DFT results

At the RPBE//r2SCAN+rVV10 level, the reaction HF(g) → HF(surface, split or whole) on AlN(10-10), with one OH on each top Al and one H on each top N, after adsorbing 1.1 HF per nm² (in-plane supercell area: 0.93 nm2) (remark: not checked against measurements; a rebuilt layer, which a real surface needn't reach; the starting surface has a lower form) shows a mean energy change of the reaction on going from zero to this coverage of -2.26 eV.
According to RPBE//r2SCAN+rVV10, the reaction OH(surface) + HBr(g) → Br(surface) + H2O(g) on hydroxylated bixbyite In2O3 (111) surface, bridging OH density 3.4 nm⁻², following replacement of 1.1 OH nm⁻² by Br (in-plane supercell area: 1.78 nm2) (remark: not checked against measurements) has a mean energy change of the reaction on going from zero to this coverage of -1.03 eV and an average reaction energy from 0.6 per nm² to this coverage of -1.02 eV.
According to rev-vdW-DF2//r2SCAN+rVV10, the reaction NH2(surface) + HBr(g) → Br(surface) + NH3(g) on rearranged configuration of a-Si3N4 with surface NH2 and NH after Br-for-NH2 substitution at 1.7 nm⁻² (in-plane supercell area: 1.16 nm2) (remark: not checked against measurements; its edge-sharing tetrahedra may be unusually reactive; one patch of a glass that a learned potential made) has a mean energy change of the reaction on going from zero to this coverage of -0.43 eV and an average reaction energy from 0.9 per nm² to this coverage of -0.38 eV.
According to r2SCAN+rVV10, the reaction H2S(g) → S(surface) + H2(g) on S/Mo(100) with 1.3 S atoms nm⁻² adsorbed on the originally clean surface (in-plane supercell area: 0.79 nm2) (remark: this method missed its lab check; a rebuilt layer, which a real surface needn't reach; r2SCAN+rVV10's magnetism here may be an artefact) has a mean energy change of the reaction on going from zero to this coverage of -3.60 eV.
According to r2SCAN+rVV10, the reaction 1/2 H2(g) → H(surface) on bare buckled-dimer Ge(100), p(2×2) cell, following hydrogen adsorption to 4.7 × 10¹⁴ cm⁻² (in-plane supercell area: 1.28 nm2) (remark: this method missed its lab check on metals) has a mean energy change of the reaction on going from zero to this coverage of -0.65 eV and an average reaction energy from 3.1 per nm² to this coverage of -0.70 eV.
At the r2SCAN+rVV10 level, the reaction O(surface) + 2 HCl(g) → 2 Cl(surface) + H2O(g) on initially bare bixbyite Y2O3(111), after replacing 4.6 O per nm² by 2 Cl each (1.94 nm² cell) (remark: not checked against measurements; a rebuilt layer, which a real surface needn't reach) shows a mean energy change of the reaction on going from zero to this coverage of -2.77 eV and an average reaction energy from 3.1 per nm² to this coverage of -1.76 eV.
According to r2SCAN+rVV10, the reaction Br(g) → Br(surface) on initially bare Si0.5Ge0.5(100), with buckled dimers (p(2×2)), after adsorbing 6.5 Br per nm² (in-plane supercell area: 1.23 nm2) (remark: this method missed its lab check on metals; one random arrangement of the alloy) has a mean energy change of the reaction on going from zero to this coverage of -3.37 eV.
At the RPBE//r2SCAN+rVV10 level, the reaction OH(surface) + 1/2 Br2(g) → Br(surface) + 1/2 O2(g) + 1/2 H2(g) on hydroxylated β-Ga2O3(010), with 5.8 terminal OH and 5.8 bridging OH per nm², after replacing 0.7 OH per nm² by Br (1.37 nm² cell) (remark: not checked against measurements) shows a mean energy change of the reaction on going from zero to this coverage of 1.27 eV.
At the rev-vdW-DF2//r2SCAN+rVV10 level, the reaction HCl(g) → HCl(surface, split or whole) on initially bare GaN(10-10) surface at HCl coverage of 9.1 nm⁻² (in-plane supercell area: 0.99 nm2) (remark: not checked against measurements; a rebuilt layer, which a real surface needn't reach) shows a mean energy change of the reaction on going from zero to this coverage of -2.03 eV and an average reaction energy from 6.1 per nm² to this coverage of -0.56 eV.
At the RPBE//r2SCAN+rVV10 level, the reaction O(surface) + 2 HF(g) → 2 F(surface) + H2O(g) on initially bare amorphous HfO2, after replacing 5.0 O per nm² by 2 F each (1.20 nm² cell) (remark: not checked against measurements; a rebuilt layer, which a real surface needn't reach; one patch of a glass that a learned potential made) shows a mean energy change of the reaction on going from zero to this coverage of -1.64 eV and an average reaction energy from 2.5 per nm² to this coverage of -1.31 eV.
According to RPBE//r2SCAN+rVV10, the reaction N(g) → N(surface) on initially bare Al(110), after adsorbing 2.2 N per nm² (0.90 nm² cell) (remark: r2SCAN+rVV10 missed its lab check; a rebuilt layer, which a real surface needn't reach) has a mean energy change of the reaction on going from zero to this coverage of -5.88 eV.
At the rev-vdW-DF2//r2SCAN+rVV10 level, the reaction 1/2 Br2(g) → Br(surface) on Br/Au(100) with 11.9 Br atoms nm⁻² adsorbed on the originally clean surface (in-plane supercell area: 1.34 nm2) (remark: r2SCAN+rVV10 missed its lab check; a rebuilt layer, which a real surface needn't reach) shows a mean energy change of the reaction on going from zero to this coverage of -0.75 eV and an average reaction energy from 8.9 per nm² to this coverage of -0.25 eV.
According to rev-vdW-DF2//r2SCAN+rVV10, the reaction 1/2 Br2(g) → Br(surface) on Br/Ru(0001) with 5.3 Br atoms nm⁻² adsorbed on the originally clean surface (in-plane supercell area: 0.76 nm2) (remark: r2SCAN+rVV10 missed its lab check) has a mean energy change of the reaction on going from zero to this coverage of -2.52 eV and an average reaction energy from 4.0 per nm² to this coverage of -2.61 eV.
At the rev-vdW-DF2//r2SCAN+rVV10 level, the reaction H2O(g) → O(surface) + H2(g) on O/Cu(100) with 23.7 O atoms nm⁻² adsorbed on the originally clean surface (in-plane supercell area: 1.01 nm2) (remark: r2SCAN+rVV10 missed its lab check; a rebuilt layer, which a real surface needn't reach; its electronic state is in doubt; r2SCAN+rVV10's magnetism here may be an artefact) shows a mean energy change of the reaction on going from zero to this coverage of 1.03 eV.
At the rev-vdW-DF2//r2SCAN+rVV10 level, the reaction O(surface) + 2 HF(g) → 2 F(surface) + H2O(g) on (101)-oriented α-cristobalite SiO2 whose surface, originally holding 4.9 F/nm², has lost 2.5 O/nm² and gained 2 F for every O lost (in-plane supercell area: 1.63 nm2) (remark: not checked against measurements) shows a mean energy change of the reaction on going from zero to this coverage of -0.78 eV and an average reaction energy from 1.8 per nm² to this coverage of -1.20 eV.
According to RPBE//r2SCAN+rVV10, the reaction I(g) → I(surface) on RuAl (110) surface, bare before adsorption, with 8.0 × 10¹⁴ I atoms/cm² adsorbed (in-plane supercell area: 1.00 nm2) (remark: r2SCAN+rVV10 missed its lab check; r2SCAN+rVV10's magnetism here may be an artefact) has a mean energy change of the reaction on going from zero to this coverage of -1.99 eV.